* amorphous SiO2 with 4.1 OH per nm², reaction O-H* + Ru(acac)2(CO)2 → O-Ru(acac)(CO)2* + Hacac (Ru(acac)2(CO)2 = bis(acetylacetonato)dicarbonylruthenium) at a full inhibitor layer of (dimethylamino)trimethylsilane (bound by SiMe3(NMe2) + H* → SiC3H9* + C2H7N; 2.8 per nm²), less one molecule per cell,, 1.45 nm² cell: r2SCAN+rVV10 (remark: not checked against measurements; one patch of a glass that a learned potential made; the slab has a lower form) energy change of reaction from isolated reactants to adsorbed products -0.08 eV, energy of the separated products relative to the separated reactants 0.84 eV
* reaction Al(CH3)* → Al* + CH3* on Al-terminated γ-TiAl(110): rev-vdW-DF2 (remark: this method puts whole depositions too far uphill) reaction energy for separately adsorbed reactants and products 1.11 eV
* Al(C2H5)2* + NiCl2* -> Al(C2H5)2Cl* + NiCl* on Al/Ni-terminated NiAl (110): RPBE//rev-vdW-DF2 (remark: this method puts whole depositions too far uphill) reaction energy for separately adsorbed reactants and products 0.01 eV
* RhCl(CO)* dissociation to Rh(CO)* + Cl* at the (111) surface of rhodium: RPBE//rev-vdW-DF2 (remark: this method puts whole depositions too far uphill) reaction energy for separately adsorbed reactants and products 0.37 eV
* elementary step MoO2(NH2)Br* → MoO2(NH)Br* + H* on β-Mo2N(001) (Mo/N termination): rev-vdW-DF2 (remark: this method puts whole depositions too far uphill; the program warned about an electronic state) reaction energy for separately adsorbed reactants and products 0.42 eV
* clean 2×1-reconstructed Si(001) surface containing rebonded SB steps, reaction GeH2(g) → GeH2* (addition to dangling bonds; the Ge atom bridges the two sites) at two neighbouring rebonded atoms at a step's foot (bare Si and bare Si), surface supercell of 4.73 nm²: r2SCAN+rVV10 (remark: not checked against measurements; a structure isn't fully relaxed; the steps were kept buckled, though a level form with spins is lower in some methods) reaction energy relative to the separated reactants -3.47 eV
* SiI + H → HI + Si (all species adsorbed on Si-terminated IrSi(011), cell axes b < a < c): RPBE//rev-vdW-DF2 (remark: not checked against measurements; an adsorbate has partly split) reaction energy for separately adsorbed reactants and products 1.12 eV
* CH3Br* dissociation to CH3* + Br* at the (110) surface of molybdenum: rev-vdW-DF2 (remark: not checked against measurements) reaction energy for separately adsorbed reactants and products -2.43 eV
* cyclo[CCCH2CH2CHCCH2CH](ads) → CCH2CH2CHCCH2CHC(ads) on Ir(211): RPBE//rev-vdW-DF2 (remark: not checked against measurements) reaction energy for separately adsorbed reactants and products -0.01 eV
* bare Cu(111), reaction Ru(EtCp)(dmpd) → Ru(EtCp)* + dmpd* (Ru(EtCp)(dmpd) = (2,4-dimethylpentadienyl)(ethylcyclopentadienyl)ruthenium), 0.88 nm² cell: RPBE//r2SCAN+rVV10 (remark: not checked against measurements) reaction energy before product desorption, relative to the separated reactants, with the surface annealed 2.21 eV
* amorphous Si3N4 (4.3 NH2/nm², 4.3 NH/nm²) after the reaction Mo(cht)(CO)3 → Mo(cht)(CO)2* + CO, reaction Mo(cht)(CO)2* + H2 → Mo(cht)(CO)2(H2) (which leaves the surface), supercell area of 1.16 nm²: rev-vdW-DF2//r2SCAN+rVV10 (remark: not checked against measurements; its edge-sharing tetrahedra may be unusually reactive; one patch of a glass that a learned potential made; the slab has a lower form) energy change of reaction from isolated reactants to adsorbed products 0.52 eV, energy of the separated products relative to the separated reactants 1.08 eV, desorption energy of the gaseous by-product 0.56 eV
* reaction Al(C2H5)(Cp)* → Al(Cp)* + C2H5* on Al-terminated Al3Ti(110): RPBE//rev-vdW-DF2 (remark: this method puts whole depositions too far uphill) reaction energy for separately adsorbed reactants and products -0.29 eV
* clean (110) facet of W, reaction Ta(NMe2)5 → Ta(NMe2)4* + NMe2* (Ta(NMe2)5 = pentakis(dimethylamido)tantalum), supercell area of 1.13 nm²: optB88-vdW//r2SCAN+rVV10 (remark: not checked against measurements) reaction energy before product desorption, relative to the separated reactants, with the surface annealed -3.63 eV
* hydrogenated amorphous silicon carbonitride (SiCN:H) with 39% H (modelled as Si36N22C28H54), reaction Si-CH3 + H2O → Si-OH + CH4 of one molecule with one Si-CH3 bond, at one 1.86 Å bond picked for a low transition state, with the attacked Si bonded to 3 N and 1 C, and the leaving C to 3 H and 1 Si at angles of 109°, 112° and 113° to the bond: rev-vdW-DF2 on r2SCAN+rVV10 geometries (remark: the same calculation in r2SCAN+rVV10 missed its lab check on reaction energies; the glass is a bond-switching model) energy change on reaction (starting from the free gas and the empty glass, by-product lost to the gas phase, negative if energetically favoured) -1.08 eV
* the reaction Ru(cyclo[CCHCHCHCHCH])* → Ru* + cyclo[CCHCHCHCHCH]* on Ru(10-15): r2SCAN+rVV10//rev-vdW-DF2 (remark: this method puts whole depositions too far uphill) reaction energy for separately adsorbed reactants and products -0.12 eV
* *Ti(CH3)(NH3)Cl3 → *Ti(CH3)(NH2)Cl3 + *H on the N/Ti-terminated TiN(100) facet: r2SCAN+rVV10//rev-vdW-DF2 (remark: this method puts whole depositions too far uphill) reaction energy for separately adsorbed reactants and products 0.37 eV